Calculated properties

Compound; Symmetry; Method; Result
Ba4LaTiNb3O15; No. 156; r2SCAN; "electron density of states mass 5.8 m_e; effective density of conduction states at 300 K 3.5e+20 per cm³; distance to the next conduction band 0.00 eV; hole mass 4.5 m_e; hole density of states mass 8.4 m_e; effective density of valence states at 300 K 6.1e+20 per cm³"
Y5AgZn2; No. 140; r2SCAN; formation energy -0.24 eV per atom
Ca5Rh2Bi; No. 140; r2SCAN; volume 27.6 Å³ per atom
BaMg2Si2; No. 11; r2SCAN; states at the Fermi level 0.16 per eV per atom